Calculated properties

Within r²SCAN, Sr4In2Ga (R-3m, no. 166) is found to have a formation energy of -0.40 eV atom⁻¹.
Within PET-MAD-S 1.6 (machine-learned potential), Pb4Sn4S2Te5Se (P2/m, no. 10) is found to have a formation energy of -0.45 eV atom⁻¹.
Within r²SCAN, HfWC (P31m, no. 157) is found to have a formation energy of -0.47 eV atom⁻¹.
YAlN2 (Pna21) was studied in r²SCAN, where its formation energy equals -1.62 eV atom⁻¹.
Within HSE06+D3(BJ), ordered HfS1.4Se0.6 (Cm, no. 8) (remark: doubtful: it includes the strain energy of another functional's geometry) is found to have a formation energy of -1.77 eV atom⁻¹.
SiBiTe3 (R-3, no. 148) was studied in PET-OMAD-S+D3(BJ) (machine-learned potential), where its formation energy equals -0.14 eV atom⁻¹.
Sc3Pd2Al3Ga (P-6, no. 174) was studied in r²SCAN, where its formation energy equals -0.85 eV atom⁻¹.
Within vdW-DF, LaTaN2O (Pbcm) (remark: doubtful: it includes the strain energy of another functional's geometry) is found to have a formation energy of -2.26 eV atom⁻¹.